Simulation summary

Formula, Case, Method, Remark, Result
amorphous InGaZnO4 with 6.9 OH per nm², "In atom (in C10H14InO4; bonded to 4 O, and to 2 O of the surface) of the adsorbed product of the step O-H* + In(acac)3 → O-In(acac)2* + Hacac, coverage 0.86 per nm²", r2SCAN ΔSCF on r2SCAN+rVV10 geometries, "not checked against measurements; one small patch, and a learned potential made the glass; the surface is metastable, as it has a lower form; the product may have lower forms", core-level In 3d5/2 binding-energy shift (relative to In bonded to 6 O in gaseous In(acac)3) -0.28 eV; initial-state part of the In 3d5/2 shift (relative to In bonded to 6 O in gaseous In(acac)3) 0.60 eV; final-state (screening) part of the In 3d5/2 shift (relative to In bonded to 6 O in gaseous In(acac)3) -0.88 eV
"In2O3(111) (bixbyite, hydroxylated, bridging OH: 3.4 nm⁻²)", "surface In atom (bonded to 5 O, and to S of the adsorbate; 1.6 Å below the adsorbate-free surface's top heavy atom) beside reacted EtSH (split into C2H5S (on In) and H (on O)), coverage 0.56 per nm²", r2SCAN ΔSCF on r2SCAN+rVV10 geometries, "its lab check passed, but had no case like this; other products may be lower", "In 3d5/2 chemical shift referenced to the substrate's own In 3d5/2 line 0.40 eV; In 3d5/2 CLS in the initial-state approximation, relative to the substrate peak 0.46 eV; final-state (screening) contribution to the In 3d5/2 binding energy shift from the substrate line -0.06 eV"